Formula & Symmetry & Case & Method & Remark & Result \\
\hline
rhombohedral NbTa$_6$ & R$\bar{3}$ & - & vdW-DF & - & density of states within about 0.2 eV of the Fermi energy 1.388 states/eV per atom \\
tetragonal ZnCu$_2$La$_3$(110) & P4/mmm & 10.3 Å film & r²SCAN+D4+SOC & doubtful: it includes the strain energy of another functional's geometry & surface energy 0.91 J m⁻² \\
orthorhombic Rh$_4$CoRuMoTa & Amm2 & - & r2SCAN meta-GGA & - & theoretical density 12.76 g/cm³; mean distance to the closest neighbouring atom 2.651 Å; cell parameter a 4.329 Å; cell length b 5.412 Å; lattice parameter c 9.426 Å; average distance from Co to its 12 nearest neighbors 2.683 Å \\
rhombohedral TiCr$_2$NiO$_6$ & R3 & niobium incorporated on the titanium sublattice, 1 in 4 & r²SCAN+rVV10 & - & net magnetic moment of the simulation cell (spin only) 17 μB; maximum local spin moment 2.612 μB \\
tetragonal Pd$_4$Sr$_2$P$_3$ & I$\bar{4}$m2 & chlorine incorporated on the phosphorus sublattice (4-fold site), 1 in 15 & r2SCAN meta-GGA & - & cell parameter a 4.230 Å; lattice parameter c 19.35 Å; doped-site bond distance d$_{avg}$, averaged over the 4 nearest neighbours 2.563 Å; per-atom volume change ΔV/V$_0$ 1.018 % \\
orthorhombic Ag$_2$CaTeSe$_4$ & Imma & neutral silver vacancy (site 1 of 2), 32-atom cell & GGA-PBEsol & - & density of states within about 0.4 eV of the Fermi energy 0.447 states/eV per atom \\
monoclinic AgAu$_8$Pd$_2$(110) & C2/m & 7.8 Å film & GGA-PBEsol & - & WF 5.12 eV \\
rhombohedral Ni$_4$Pt$_3$(11$\bar{2}$0) & R$\bar{3}$m & 6.6 Å film & r2SCAN meta-GGA & - & WF 4.82 eV \\